Relaxed structures from a DFT study of these cases:
- the reaction C5H13O3Si* + H* → C5H14O3Si at a full inhibitor layer of trimethoxy(propyl)silane (bound by Si(nPr)(OMe)3 + H* → SiC5H13O2* + CH4O; 2.0 per nm²) on amorphous WO3 with 4.1 OH per nm² (a model of tungsten's native oxide)
- the reaction C5H13O2Si* + H* → C3H8 + C2H6O2Si* at a full inhibitor layer of trimethoxy(propyl)silane (bound by Si(nPr)(OMe)3 + H* → SiC5H13O2* + CH4O; 2.0 per nm²) on amorphous WO3 with 4.1 OH per nm² (a model of tungsten's native oxide)

They can include metastable forms and reference structures, such as a clean host or a free molecule. Learned potentials proposed many of the starting structures, and made any amorphous part.

A slab (C15H42O81Si3W24), relaxed in r2SCAN+rVV10 with the first 41 atoms held:
165
Lattice="13 0 0 -6.5 11.2583 0 0 0 32.5" pbc="T T F"
O 9.265 6.312 6
O 4.03 7.802 6.834
O 5.083 1.396 6.901
O 6.802 7.093 6.996
W 8.525 6.497 7.505
O 9.619 2.319 7.848
W 5.19 7.299 7.954
O -4.59 11.031 8.09
O 8.461 4.839 8.161
O -3.351 7.589 8.39
W 5.209 1.922 8.495
O -0.436 8.037 8.541
O 4.078 3.421 8.591
O 6.772 2.964 8.651
O 0 2.267 8.779
O 4.562 5.848 8.786
O 1.914 5.646 9.039
W 8.707 3.062 9.056
O 5.324 8.605 9.173
O 6.236 0.538 9.312
O -2.498 9.727 9.434
O 3.776 1.086 9.534
O 7.17 6.813 9.628
W -1.751 8.041 9.59
W 3.143 4.679 9.686
W -3.952 10.958 9.659
O -5.116 9.355 10.006
O -2.032 6.262 10.066
O 8.383 1.628 10.191
O 9.856 3.882 10.182
O 2.038 3.284 10.321
W 0.402 2.379 10.408
O 1.269 0.734 10.642
W 6.707 8.163 10.662
O -0.513 4.042 10.75
W 7.045 0.512 11.014
O 11.819 1.503 11.228
O 2.555 7.682 11.188
O 1.342 10.29 11.179
O 3.686 5.254 11.291
O -0.996 8.367 11.286
O 5.671 9.83 11.3
W -1.931 4.948 11.439
O 5.259 7.308 11.624
O 5.382 0.173 11.753
O -3.486 10.353 11.768
O 9.234 5.73 11.988
O 7.738 7.894 12.205
W 5.102 11.233 12.198
O -1.009 6.106 12.436
W 3.578 7.039 12.379
O 7.287 1.639 12.542
O 3.221 1.63 12.601
O 3.438 11 12.701
O 0.592 2.666 12.77
O 10.6 3.74 12.78
W 3.882 0.105 12.937
W -0.69 8.196 13.174
W 8.781 6.8 13.346
O -2.714 7.733 13.313
O 1.027 8.791 13.279
O 2.238 6.115 13.517
O 3.615 8.482 13.548
O 6.089 11.223 13.648
O -1.35 9.716 13.726
O 4.56 5.819 13.959
O 7.205 5.939 14.003
O 5.29 0.991 14.221
O 2.599 3.548 14.287
O 6.167 3.527 14.294
W 6.83 1.863 14.371
W 0.757 3.161 14.441
W 2.409 9.802 14.377
O 7.906 0.017 14.46
O 8.702 2.85 14.533
O 9.689 5.455 14.545
O -3.714 10.845 14.509
O -0.743 4.187 14.627
W 10.239 3.708 14.687
O 11.053 1.868 14.779
O -0.526 7.222 14.761
H -0.77 6.284 14.85
O -4.678 8.113 14.944
W 3.056 5.269 14.996
O 3.96 10.553 15.277
W 6.145 5.266 15.366
O 0.534 1.714 15.463
W 11.825 0.468 15.674
W -4.586 9.743 15.657
O 1.893 8.943 15.777
O 1.339 4.565 15.914
O 4.45 4.544 16.021
O 6.766 10.43 16.048
H 2.4 7.536 16.083
O 6.963 1.751 16.211
O 2.826 6.638 16.207
O 5.812 6.887 16.229
H 0.631 5.068 16.386
O 10.467 3.853 16.54
O 7.273 4.62 16.47
H -1.213 10.889 16.471
H -0.286 9.395 16.63
H 4.317 1.972 16.833
O -3.628 9.685 17.066
O -0.768 5.668 17.189
C -0.677 10.25 17.18
O 11.501 0.871 17.295
H 0.493 7.275 17.382
O 4.512 8.869 17.44
H -3.547 6.608 17.649
Si 5.547 7.64 17.666
Si 6.959 1.302 17.805
Si -2.025 4.769 17.811
O 0.409 10.931 17.807
C 4.318 1.939 17.927
H 0.052 2.797 17.932
C -0.338 6.826 17.922
H -1.384 9.911 17.937
H 2.99 10.161 17.868
H -1.148 7.554 17.984
O 7.034 8.262 18.006
H 9.338 1.594 18.083
H 3.812 1.027 18.259
H 3.768 2.809 18.29
H 8.671 5.221 18.322
C 3.497 9.315 18.329
C 9.582 5.822 18.406
O 5.638 1.997 18.455
H 2.756 8.529 18.508
H 4.016 6.01 18.587
C 8.469 1.816 18.715
H 6.181 4.746 18.651
H 8.465 2.903 18.845
H 6.567 10.128 18.809
C -0.155 3.194 18.929
H -0.013 6.549 18.93
O -1.427 3.834 18.994
C 4.928 6.482 18.974
C 7.122 9.219 19.064
H 0.636 3.897 19.206
H -4.827 9.467 19.203
H 3.922 9.635 19.286
C 5.911 5.417 19.471
H -0.162 2.363 19.634
H 6.839 5.904 19.788
C -3.345 6.448 19.807
H 4.598 7.098 19.822
H 8.443 0.037 19.945
H -2.422 7.024 19.929
H 8.841 7.174 19.887
H 10.777 0.933 20.003
H 6.727 8.807 19.999
C 8.626 1.109 20.071
H 4.432 4.081 20.321
C 5.35 4.592 20.622
C 10.008 1.317 20.678
H 7.854 1.467 20.76
H 10.214 2.378 20.83
H 8.63 4.832 20.827
H 6.057 3.825 20.942
H -2.615 4.746 20.939
C 9.538 5.431 20.936
H 5.115 5.224 21.482
H 10.102 0.806 21.639
H 9.494 5.928 21.907

A slab (C10H28O78Si2W24), relaxed in r2SCAN+rVV10 with the first 41 atoms held:
142
Lattice="13 0 0 -6.5 11.2583 0 0 0 32.5" pbc="T T F"
O 9.265 6.312 6
O 4.03 7.802 6.834
O 5.083 1.396 6.901
O 6.802 7.093 6.996
W 8.525 6.497 7.505
O 9.619 2.319 7.848
W 5.19 7.299 7.954
O -4.59 11.031 8.09
O 8.461 4.839 8.161
O -3.351 7.589 8.39
W 5.209 1.922 8.495
O -0.436 8.037 8.541
O 4.078 3.421 8.591
O 6.772 2.964 8.651
O 0 2.267 8.779
O 4.562 5.848 8.786
O 1.914 5.646 9.039
W 8.707 3.062 9.056
O 5.324 8.605 9.173
O 6.236 0.538 9.312
O -2.498 9.727 9.434
O 3.776 1.086 9.534
O 7.17 6.813 9.628
W -1.751 8.041 9.59
W 3.143 4.679 9.686
W -3.952 10.958 9.659
O -5.116 9.355 10.006
O -2.032 6.262 10.066
O 8.383 1.628 10.191
O 9.856 3.882 10.182
O 2.038 3.284 10.321
W 0.402 2.379 10.408
O 1.269 0.734 10.642
W 6.707 8.163 10.662
O -0.513 4.042 10.75
W 7.045 0.512 11.014
O 11.819 1.503 11.228
O 2.555 7.682 11.188
O 1.342 10.29 11.179
O 3.686 5.254 11.291
O -0.996 8.367 11.286
W -1.934 4.996 11.391
O 5.773 9.817 11.477
O 5.291 7.287 11.615
O -3.491 10.335 11.722
O 5.371 0.148 11.756
O 9.312 5.646 12.08
W 11.576 0.007 12.235
O 7.81 7.837 12.193
O -0.991 6.05 12.444
W 3.59 7.062 12.378
O 7.254 1.605 12.553
O 3.184 1.556 12.745
O 10.61 3.532 12.704
O 3.404 11.019 12.693
O 0.605 2.867 12.926
W 3.874 0.014 12.954
W -0.681 8.161 13.302
O 1.077 8.871 13.29
W 8.766 6.799 13.395
O -2.671 7.643 13.355
O 2.299 6.092 13.466
O 3.664 8.497 13.542
O 12.423 0.298 13.728
O -1.38 9.693 13.819
O 7.241 5.831 13.95
O 4.58 5.793 13.96
O 5.269 0.917 14.246
O 6.102 3.469 14.333
W 6.801 1.794 14.399
O 8.619 2.787 14.408
W 10.199 3.613 14.443
W 2.379 9.785 14.366
O -3.818 10.642 14.415
O 7.916 0.026 14.52
W 0.708 3.286 14.605
O 9.681 5.31 14.672
O 2.593 3.509 14.772
O -0.957 4.068 14.836
O -0.41 7.256 14.755
W 3.104 5.333 15.031
O 8.384 7.991 14.984
H 0.442 5.859 15.306
O 3.985 10.592 15.301
O 10.786 2.02 15.432
W 6.188 5.175 15.359
O 1.085 5.117 15.465
O 0.375 1.859 15.622
W -4.587 9.656 15.73
O 1.959 8.927 15.799
W 11.77 0.497 15.872
O 6.817 10.537 15.929
O 4.505 4.619 16.102
O 5.982 6.9 16.097
O 6.934 1.716 16.237
H 2.491 7.569 16.159
O 2.974 6.684 16.254
O 7.322 4.573 16.479
H -0.578 10.278 16.566
H 4.459 2.017 17.01
O -3.447 9.881 16.979
Si 5.902 7.677 17.524
O 4.729 8.784 17.488
O 11.575 0.547 17.561
O 7.357 8.527 17.562
C -0.235 10.1 17.591
H 0.151 9.084 17.65
Si 7.153 1.354 17.839
H 9.483 1.969 17.781
H 3.046 9.809 18.028
O 0.818 10.997 17.952
C 4.489 1.879 18.094
H 4.014 0.927 18.344
H -1.083 10.207 18.27
C 3.712 9.057 18.446
C 8.671 2.158 18.494
H 8.501 3.24 18.485
O 5.824 1.919 18.59
H 3.932 2.693 18.56
H 7.705 5.544 18.614
H 5.151 5.674 18.612
H -5.93 10.344 18.552
H 3.134 8.156 18.667
C 7.46 9.345 18.757
C 5.793 6.499 18.951
H -4.494 9.391 19.043
H 4.148 9.446 19.371
C 7.129 5.933 19.457
H 6.878 8.896 19.565
H 11.191 2.212 19.671
H 5.247 6.964 19.78
H 9.28 0.613 19.869
C 9.105 1.693 19.889
H 7.729 6.74 19.887
H 6.397 3.984 20.053
C 10.366 2.407 20.359
H 10.21 3.488 20.396
C 6.928 4.833 20.49
H 8.293 1.861 20.603
H 7.884 4.468 20.872
H 6.345 5.196 21.341
H 10.668 2.077 21.355
